{"compound": "initially bare Mo(110), then modified (added S: 4.8 per nm²)", "system": "recoil ejection of MoS from the surface, kick along the outward normal to the group MoS as a whole with ligands that it shared with its neighbours, which has 10 Mo-Mo, 1 Mo-S and 2 S-Mo bonds to the surface and whose Mo lies 1.74 Å below the highest atom, 0.84 nm² cell at 0 K, one trajectory after a recoil of 11.47 eV", "method": "r2SCAN molecular dynamics", "magnetisation integrated within the MoS group's atomic spheres at t = 13.99 fs [μB]": 0.00, "magnetisation integrated within the MoS group's atomic spheres at t = 27.81 fs [μB]": 0.00, "magnetisation integrated within the MoS group's atomic spheres at t = 42.6 fs [μB]": 0.00, "magnetisation integrated within the MoS group's atomic spheres at t = 59.45 fs [μB]": 1.83, "magnetisation integrated within the MoS group's atomic spheres at t = 79.73 fs [μB]": 2.60, "magnetisation integrated within the MoS group's atomic spheres at t = 105.84 fs [μB]": 2.67}